Simulation summary

- Sn2IBr3 (C2/m): r²SCAN+rVV10 theoretical least direct gap with spin-orbit coupling 2.19 eV
- As2Se3 (P-1): r²SCAN+rVV10 exfoliation energy 18.3 meV/Å², exfoliation energy 101 meV/atom, layer step in vacuum level 0.02 eV, layer thickness between outermost nuclei 2.73 Å
- scheelite LuVO4, Cr replacing Lu (Cr_Lu), growth conditions most conducive to defect formation: r²SCAN with HSE06 band edges formation energy with Fermi level in mid gap 1.51 eV
- 6H-SiC (P6_3mc), B replacing Si (B_Si), Wyckoff position 2b at (1/3, 2/3, 0.17): DD-RSH-CAM (remark: further charges may be stable) emission width at 300 K (electron capture at charge 0) 0.70 eV
- orthorhombic zinc beryllium oxide (Zn2BeO3) (Imm2), vanadium replacing Zn: r²SCAN with HSE06 band edges (remark: further charges may be stable) unpaired electrons (charge +3) 0.00, unpaired electrons (charge +2) 1, unpaired electrons (charge +1) 2
- orthorhombic strontium tin oxide (Sr3Sn2O7) (Cmcm), (111) face, outermost layer O, subsurface Sr, from the bulk band edges: hybrid DFT (HSE06) ionization energy 5.86 eV
- triclinic C8H8Cu2Mo4N4O13 (P-1): r²SCAN+rVV10 theoretical layer band gap 1.07 eV, theoretical layer least direct gap 1.07 eV
- orthorhombic strontium copper vanadium oxide (SrCuV2O7) (Pnma), (101) face, outermost layer 2 O, subsurface Cu (out of CuV), V (out of CuV), 2 O and 2 O, from the bulk band edges: hybrid DFT (HSE06) electron affinity 5.35 eV
- tetragonal magnesium zinc molybdenum nitride (Mg2ZnMoN4) (I-42m), (110) face, outermost layer a half-occupied layer of Mg, subsurface N: DFT (r2SCAN) surface energy 1.51 J/m2
- kyanite (Al2SiO5), Si self-interstitial (Si_i): r²SCAN with HSE06 band edges transition level above valence band (+4/+2) 3.87 eV, transition level below conduction band (+4/+2) 3.83 eV, transition level above valence band (+2/0) 5.10 eV, transition level below conduction band (+2/0) 2.60 eV, transition level above valence band (0/-2) 6.24 eV, transition level below conduction band (0/-2) 1.46 eV
- rhombohedral B6P (R-3m), small electron polaron: DFT (r2SCAN) (remark: no self-trapped carrier was found) trapping energy 0.00 eV
- cubic Cr3Pt intermetallic (Pm-3n), (111) face, outermost layer Pt, subsurface 3 Cr: DFT (r2SCAN) work function 4.19 eV
- rhombohedral YOF (R-3m), Mg diffusing interstitially, rhombohedral, q=+2: hybrid DFT (HSE06) (remark: The lowest form's or the saddle's largest moves, in the smaller cell and then in HSE06, add up to over 0.8 Å, so HSE06's value is less sure) migration barrier (in all three dimensions) 3.15 eV
- triclinic aluminum vanadium oxide (AlVO4) (P-1), neutral vanadium vacancy (Vac_V), under V-rich conditions, 2i site with fractional coordinates 0.0, 0.5, 0.76: DFT (r2SCAN) formation energy 12.45 eV
- wurtzite AlN, defect pair of S replacing N and S replacing N (S_N–S_N): hybrid DFT (HSE06) binding energy (positive if they attract) (S_N(+1) + S_N(+1) → S_N–S_N(+2)) -0.59 eV, binding energy (positive if they attract) (S_N(0) + S_N(+1) → S_N–S_N(+1)) -0.07 eV, binding energy (positive if they attract) (S_N(0) + S_N(0) → S_N–S_N(0)) 0.14 eV, binding energy (positive if they attract) (S_N(0) + S_N(0) + e⁻ → S_N–S_N(-1)) 0.16 eV
- monoclinic hafnium zirconium oxide (HfZrO4) (Pc), defect pair of an O vacancy and interstitial H (V_O–H_i), modeled as an ordered alloy: hybrid DFT (HSE06) (remark: the atom fills the vacancy) net spin moment (charge +1) 0 μB
- rhombohedral BaSrNiZn intermetallic (R3m): r²SCAN+rVV10 volume 32.7 Å³/atom
- orthorhombic scandium zirconium molybdenum oxide (Sc2ZrMoO8) (Cmmm), (010) face, outermost layer 2 O, subsurface Sc2ZrMoO4, from the bulk band edges: hybrid DFT (HSE06) ionization energy 7.84 eV
- monoclinic Ag2Ga2Te3Se (C2), Ag-on-Ga antisite defect (Ag_Ga), growth conditions most conducive to defect formation: r²SCAN+rVV10 with HSE06 band edges formation energy with Fermi level in mid gap 0.87 eV
- hexagonal CsCdBr3, Li replacing Cd (Li_Cd): r²SCAN+rVV10 with HSE06 band edges (remark: further charges may be stable) emission width at 300 K (electron capture at charge 0) 0.65 eV
- trigonal GeAs4Se7 (P-3m1), (0001) face, outermost layer Se, subsurface As, Se and As, from the bulk band edges: hybrid DFT (HSE06) ionization energy 5.32 eV
- orthorhombic hafnium zinc nitride (Hf3ZnN) (Cmcm), (130) face, outermost layer Zn, subsurface 3 Hf: DFT (r2SCAN) work function 3.91 eV
- L12 Ni3Sn (Pm-3m), (110) face, outermost layer a half-occupied layer of Ni, subsurface NiSn: DFT (r2SCAN) tensile surface stress averaged over directions 1.6 N/m
- tetragonal Nb5Mn3 intermetallic (P4/mmm), (001) face, outermost layer Nb, subsurface Mn, Nb and Mn and, on the other side, outermost layer Nb, subsurface Mn, Nb, Nb, Mn, Nb and Mn: DFT (r2SCAN) mean surface energy 2.77 J/m², mean tensile surface stress averaged over directions 6.0 N/m
- GaAl3N4 (Pmn21), Fe on Ga's site: hybrid DFT (HSE06) transition level above valence band (+1/0) 0.17 eV, transition level below conduction band (+1/0) 4.80 eV, transition level above valence band (0/-1) 3.17 eV, transition level below conduction band (0/-1) 1.80 eV
- orthorhombic strontium aluminum antimonide (Sr3AlSb3) (Cmce), Sr self-interstitial (Sr_i), growth conditions most conducive to defect formation: r²SCAN+rVV10 with HSE06 band edges (remark: further charges may be stable) formation energy with Fermi level at valence band top (charge +2) 1.72 eV, formation energy with Fermi level at valence band top (charge +1) 2.58 eV
- orthorhombic lead tin telluride (PbSn3Te4) (Cmmm): r²SCAN+rVV10 energy above hull 5 meV/atom, cohesive energy 3.27 eV/atom, density 6.88 g/cm³, formation energy with spin-orbit coupling -0.300 eV/atom
- Y5Ge0.75Si2.25 (P63/mcm), random alloy: DFT (r2SCAN) volume 24.9 Å³/atom
- tetragonal SrHfPt intermetallic (P4/nmm), (103) face, outermost layer Sr, subsurface Pt (out of HfPt), Hf (out of HfPt) and Sr: DFT (r2SCAN) tensile surface stress averaged over directions 0.6 N/m
- orthorhombic chromium molybdenum oxide (CrMoO4) (Cmm2): DFT (r2SCAN) formation energy -2.25 eV/atom
- triclinic TeSe (P1), N replacing Se (N_Se), position 1a, x/a = 0.73, y/b = 0.77, z/c = 0.84: r²SCAN+rVV10 with HSE06 band edges unpaired electrons (charge +1) 0.00, unpaired electrons (charge 0) 1, unpaired electrons (charge -1) 0.00
- monoclinic strontium copper scandium selenide (SrCuScSe3) (P2_1/m), Li replacing Sr (Li_Sr): r²SCAN with HSE06 band edges transition level above valence band (0/-1) 0.04 eV, transition level below conduction band (0/-1) 1.26 eV